Calculated properties

[SG4] Ti2Pt9Pd (space group #123): electronic DOS in a window of about ±0.4 eV centered on the Fermi energy = 0.766 states/eV per atom
[HSE06] GaAlSe3, Ge_Ga in a sheet, on 1 of 6 sublattice sites (remark: doubtful): ionization potential (IP) = 5.56 eV
[HSE06] BaSrPBr(11-20) (space group #160), thickness t = 6.8 Å: ionization potential (IP) = 3.32 eV
[HSE06] BaIrNiCu(11-20) (space group #160), thickness t = 8.4 Å: WF = 3.22 eV
[PBEsol+DMFT] hcp nickel (space group #194), Al_Ni, on 1 of 36 sublattice sites: largest persistent d-electron local moment in the paramagnet = 0.334 μ_B, maximum instantaneous local moment of a d shell = 1.044 μ_B
[HSE06] HfNbMnCo (space group F-43m), (110) surface, 4.3 Å film: WF = 4.15 eV
[r²SCAN] KGeO6I(11-20) (space group #149), thickness t = 10.1 Å: theoretical min. direct gap = 1.540 eV
[HSE06] Fe3PtNi4 (space group #166), neutral Pt_Fe, 32 atoms/cell: electronic DOS in a window of about ±0.4 eV centered on the Fermi energy = 0.261 states/eV per atom, spin polarization near the Fermi level = -32.24 %, highest spin magnetic moment among all atomic sites = 3.354 μ_B
[r2SCAN+rVV10] Hf3Ge2 (space group #127), Pd_Ge, on 1 of 12 sublattice sites (remark: doubtful: it includes the strain energy of another functional's geometry): substitution energy E_sub = 1.16 eV
[r²SCAN] Hf2PdNi3Al2 (space group #156), neutral Pd_i, 32 atoms per supercell, pure elements as reference: defect formation energy = 0.26 eV
[WC] KAuCl2(100) (space group #12), thickness t = 12.2 Å: theoretical E_g = 3.58 eV
[N12] Mg2C3 (space group C2/m), (010) surface, 9.3 Å film: ionization potential (IP) = 3.94 eV
[r2SCAN+D3(BJ)] ZrMo3S7Te (space group P3m1), neutral Mo vacancy (site 3 of 3), 36-atom cell: electronic DOS in a window of about ±0.4 eV centered on the Fermi energy = 0.295 states/eV per atom
[GGA-PBEsol] HfTa2Al2, (100)-oriented film, around 11 Å in thickness, indices relative to the ordered structure's axes: cell length a = 3.411 angstrom, lattice parameter b = 7.133 angstrom, mean distance to the closest neighbouring atom = 2.643 angstrom, thickness between the outermost atoms = 9.205 angstrom
[LDA] PtAgBi2(11-20) (space group #164), thickness t = 8.9 Å: WF = 4.60 eV
[HSE06] stannite Cu2ZnSiTe4 (space group I-42m), Nb substituting for Si, 1 in 4: theoretical max. energy gap near E_F = 0.804 eV, theoretical HOMO-LUMO gap = 0.804 eV, net spin magnetic moment per cell = 1 μ_B, highest spin magnetic moment among all atomic sites = 0.844 μ_B; vs experiment: undoped Cu2ZnSiTe4 (stannite, I-42m): band gap = 1.47 eV (300 K, direct)